Computed values

Within r2SCAN+rVV10//rev-vdW-DF2, the reaction hfac* + H2O* → Hhfac* + OH* on Rh(111) (Hhfac: hexafluoroacetylacetone (enol), hfac: hexafluoroacetylacetonate) (remark: the same calculation in rev-vdW-DF2 missed its lab check; the saddle is mainly another motion than the bond's breaking; the slab's lower magnetic state isn't used) is found to have a transition-state energy relative to the separately adsorbed reactants of 0.14 eV.

Within optB88-vdW//rev-vdW-DF2, the reaction Ru(acac)3* + H* → Ru(acac)2* + Hacac* on Ru(0001) precovered with 7.5 H per nm² (1.59 nm² cell, Hacac: acetylacetone (enol), acac: acetylacetonate) (remark: the same calculation in rev-vdW-DF2 missed its lab check on clean surfaces' barriers; the barrier may be too low, as DFT didn't follow the whole path; DFT didn't follow the whole path) is found to have a transition-state energy relative to the separately adsorbed reactants of 1.36 eV.

the reaction IrCp(CO)2* + H* → Ir(CO)2* + CpH* on Ir(211) was studied in RPBE//rev-vdW-DF2 (remark: a pose with a barely broken bond is lower; the saddle is only one stage's, and another may be higher; DFT didn't follow the whole path), where its transition-state energy relative to the separately adsorbed reactants equals 0.76 eV.

Within r2SCAN+rVV10//rev-vdW-DF2, *CH<sub>2</sub>CN + *O → *CHCN + *OH on Mo(110) (remark: the same calculation in rev-vdW-DF2 missed its lab check) is found to have a transition-state energy relative to the separately adsorbed reactants of 1.71 eV.

Within r2SCAN+rVV10//rev-vdW-DF2, the reaction of adsorbed cyclo[CH<sub>2</sub>CH<sub>2</sub>CHCHCH<sub>2</sub>CHCHCH] with adsorbed O to adsorbed cyclo[CH<sub>2</sub>CHCHCH<sub>2</sub>CHCHCHCH] and OH on Cu(111) (remark: the same calculation in rev-vdW-DF2 missed its lab check) is found to have a transition-state energy relative to the separately adsorbed reactants of 0.62 eV.

the reaction of Al(N(CH<sub>3</sub>)<sub>2</sub>)3* with TiCl<sub>4</sub>* to form Al(N(CH<sub>3</sub>)<sub>2</sub>)3Cl* and TiCl<sub>3</sub>* on Al-terminated Al<sub>3</sub>Ti(110) was studied in rev-vdW-DF2 (remark: this method missed its lab check), where its transition-state energy relative to the separately adsorbed reactants equals 1.27 eV.

the step in which adsorbed AlI<sub>2</sub> and adsorbed CuI react to give adsorbed AlI<sub>3</sub> and adsorbed Cu on Al-terminated θ-CuAl<sub>2</sub>(001) was studied in RPBE//rev-vdW-DF2 (remark: the saddle is only one stage's, and another may be higher; DFT didn't follow the whole path), where its transition-state energy relative to the separately adsorbed reactants equals 0.55 eV.

Within rev-vdW-DF2, Al(C<sub>2</sub>H<sub>5</sub>)<sub>2</sub>* + Ta(CH<sub>3</sub>)<sub>3</sub>Cl<sub>2</sub>* -> Al(C<sub>2</sub>H<sub>5</sub>)<sub>2</sub>Cl* + Ta(CH<sub>3</sub>)<sub>3</sub>Cl* on Al-terminated Al<sub>3</sub>Ta (110) (remark: this method missed its lab check; an adsorbed state has a lower form, perhaps behind a barrier; a lower minimum lies just before the saddle; the top lies below the separated reactants or products) is found to have a transition-state energy relative to the separately adsorbed reactants of -0.78 eV.

Within RPBE//rev-vdW-DF2, H<sub>2</sub>O* + O* → 2 OH* on the Al/Ir-terminated IrAl(110) surface is found to have a transition-state energy relative to the separately adsorbed reactants of 0.43 eV.

Within r2SCAN+rVV10//rev-vdW-DF2, HI* + O* → OH* + I* on NbSi<sub>2</sub> (10-12), Si-terminated surface (remark: the same calculation in rev-vdW-DF2 missed its lab check; the surface itself rearranges) is found to have a transition-state energy relative to the separately adsorbed reactants of 0.11 eV.

Within rev-vdW-DF2, formation of NH<sub>2</sub>* and HF* from NH<sub>3</sub>* and F* on Ni-terminated δ-Ni<sub>2</sub>Si(100), axes chosen so that b < a < c (remark: this method missed its lab check) is found to have a transition-state energy relative to the separately adsorbed reactants of 1.14 eV.

Within RPBE//rev-vdW-DF2, *(CH<sub>3</sub>)<sub>3</sub>CN + *O → *CH<sub>3</sub>C(CH<sub>2</sub>)(CH<sub>3</sub>)N + *OH on W(110) is found to have a transition-state energy relative to the separately adsorbed reactants of 1.80 eV.